First-principles data

Crystal; Space group; Case; Method; VBM depth below vacuum [eV]
YS2; P21/c; (001) surface, 7.7 Å film; LDA; 6.46
barytocalcite CaBaC2O6(010) slab; -; 10.4 Å slab; BEEF-vdW; 6.32
Pb4S2SeTe; R-3m; (10-10) surface, 6.2 Å film; HSE06; 4.84
C3NH5Br; P-1, no. 2; 2D slab, 1 monolayer; LDA; 7.03